Computed values

| formula | symmetry | method | Ti 3d orbital occupancy per atom | occupied Ti 3d band center relative to the Fermi level [eV] | Re 5d orbital occupancy per atom | occupied Re 5d band center relative to the Fermi level [eV] | Rh 4d orbital occupancy per atom | occupied Rh 4d band center relative to the Fermi level [eV] |
|---|---|---|---|---|---|---|---|---|
| Ti3ReRh2 | P4/mmm | r2SCAN meta-GGA | 2.8 | -2.72 | 6.1 | -2.63 | 8.3 | -3.58 |